First-principles data

With r²SCAN, we obtain for Pb2SiSe4 in Pnma an electronic permittivity of 9.28.
With r²SCAN, we obtain for Sr₂ZrTiO₆ in P2₁/c an electronic permittivity of 4.84, a lowest optical vibration at Γ of 65 cm⁻¹, a highest vibration at Γ, with the longitudinal shift of 814 cm⁻¹ and a mean frequency of the polar vibrations of 142 cm⁻¹.
With r²SCAN, we obtain for Rb₂Sr₂W₃O₁₂ in C2 an electronic permittivity of 2.37, a lowest optical vibration at Γ of -42 cm⁻¹ and a highest vibration at Γ, with the longitudinal shift of 966 cm⁻¹.
Calculations on K₂AuP in Cmcm with r²SCAN yield an electronic permittivity of 6.31.
Calculations on CsNaLi₃Cl₅ in Amm2 with r²SCAN yield an electronic permittivity of 2.48, a lowest optical vibration at Γ of -90 cm⁻¹ and a highest vibration at Γ, with the longitudinal shift of 441 cm⁻¹.
With r²SCAN, we obtain for MgHgCd₂Te₄ in C2 an electronic permittivity of 8.70.
With r²SCAN, we obtain for PbHgF₆ in R-3 an electronic permittivity of 2.87, a lowest optical vibration at Γ of 67 cm⁻¹, a highest vibration at Γ, with the longitudinal shift of 541 cm⁻¹ and a polar coupling factor 1/ε∞ − 1/ε0 of 0.238.
With r²SCAN, we obtain for TlBi(IO3)4 in Cc an electronic permittivity of 4.53.
With r²SCAN, we obtain for KNaCl2 in P4/mmm an electronic permittivity of 2.34.
Calculations on LiBH₄ in P2₁3 with r²SCAN yield an electronic permittivity of 2.55, a lowest optical vibration at Γ of 54 cm⁻¹, a highest vibration at Γ, with the longitudinal shift of 2488 cm⁻¹ and a mean frequency of the polar vibrations of 158 cm⁻¹.
Calculations on KThP3O10 in P212121 with r²SCAN yield an electronic permittivity of 2.74, a lowest optical vibration at Γ of 47 cm⁻¹ and a highest vibration at Γ, with the longitudinal shift of 1267 cm⁻¹.
With r²SCAN, we obtain for Cs₂NaGaP₂ in Ibam an electronic permittivity of 6.06, a lowest optical vibration at Γ of 50 cm⁻¹ and a highest vibration at Γ, with the longitudinal shift of 309 cm⁻¹.